DFT results

MoS$_2$, sheet, in-plane ε$_{xx}$ = ε$_{yy}$ = -0.8% by HSE06 hybrid DFT -> ionisation energy 6.33 eV
HgCl$_2$, sheet by DFT (PBEsol) -> ionisation energy 7.62 eV
NbWReS6, sheet, +1% uniaxial strain in its plane, at right angles to a shortest lattice vector by HSE06@PBE -> ionisation energy 5.96 eV
BO$_2$N, sheet, uniaxial strain ε$_{yy}$ = -0.5%, y in-plane and ⊥ shortest lattice vector by DFT-LDA (remark: doubtful) -> ionisation energy 7.77 eV
Sn$_2$Hf$_2$TeS$_3$Se$_4$, sheet by HSE06@PBE (remark: doubtful) -> ionisation energy 6.28 eV
MoTe$_2$, sheet by HSE06@PBE -> ionisation energy 4.95 eV
Bi$_2$S$_3$, sheet by DFT (PBE) -> ionisation energy 6.46 eV
ordered Hf$_{0.5}$Zr$_{0.5}$S$_2$, sheet, in-plane ε$_{xx}$ = ε$_{yy}$ = -3% by DFT (PBE) -> ionisation energy 6.20 eV
In5GaTe2Se4, sheet, +1.5% biaxial strain in its plane by revPBE (remark: doubtful) -> ionisation energy 5.49 eV
SnO, sheet by DFT (PBEsol) -> ionisation energy 5.41 eV
AlN, sheet by r²SCAN+D3(BJ)-ATM -> ionisation energy 5.55 eV
Ga$_5$AlSe$_6$, sheet, in-plane ε$_{xx}$ = ε$_{yy}$ = +0.75% by DFT (PBE) (remark: doubtful) -> ionisation energy 5.73 eV
Hf2TiS6, sheet by TPSS -> ionisation energy 6.18 eV
Bi$_3$SbTe$_6$, sheet, in-plane ε$_{xx}$ = ε$_{yy}$ = -1.5% by PBE+D3(BJ) (remark: doubtful) -> ionisation energy 4.27 eV
BiSbSe$_3$, sheet by r2SCAN meta-GGA (remark: doubtful) -> ionisation energy 5.84 eV
GeSe, sheet by HSE06 hybrid DFT -> ionisation energy 4.79 eV
SnPt2S2Te3Se, sheet, +1.2% uniaxial strain along a shortest lattice vector by PBE0@PBE (remark: doubtful) -> ionisation energy 6.08 eV
SnS2, sheet by TPSS -> ionisation energy 6.88 eV
MgZnBr4, sheet by r2SCAN meta-GGA -> ionisation energy 7.54 eV
Bi$_2$Se$_2$Te, sheet by DFT-LDA (remark: doubtful) -> ionisation energy 6.08 eV
W2MoTe2SSe3, sheet, -0.75% biaxial strain in its plane by SCAN (remark: doubtful) -> ionisation energy 5.07 eV
SnSe$_2$, sheet, +2.4% in-plane uniaxial strain perpendicular to the shortest lattice vector, other dimensions fixed by WC -> ionisation energy 6.02 eV
ordered WS$_{0.5}$Se$_{1.5}$, sheet by PW91 (remark: doubtful) -> ionisation energy 5.11 eV
ordered GaSe$_{0.5}$S$_{0.5}$, sheet by HSE06@PBE (remark: doubtful) -> ionisation energy 6.39 eV
Bi$_3$SbSe$_6$, sheet, uniaxial strain ε$_{yy}$ = +1%, y in-plane and ⊥ shortest lattice vector by PBE0@PBE (remark: doubtful) -> ionisation energy 6.36 eV
ordered SnS$_{0.5}$Se$_{0.5}$, sheet by DFT (PBEsol) (remark: doubtful) -> ionisation energy 4.25 eV
Sn$_2$TiZrSe$_8$, sheet, lattice fixed to that of ZrTiSn$_2$S$_8$ by DFT-LDA -> ionisation energy 5.37 eV
Zr2SnPtSe8, sheet, +1.6% uniaxial strain along a shortest lattice vector, other dimensions held by DFT-LDA -> ionisation energy 5.69 eV
GaSe, sheet, lattice fixed to that of GaTe by HSE03 -> ionisation energy 6.05 eV
In$_3$BiSe$_2$Te$_4$, sheet by HSE06 hybrid DFT (remark: doubtful) -> ionisation energy 5.88 eV
Ga$_2$In$_2$S$_3$Te, sheet by DFT (PBEsol) -> ionisation energy 5.36 eV
MoSeTe, sheet by HSE06@PBE (remark: doubtful) -> ionisation energy 5.56 eV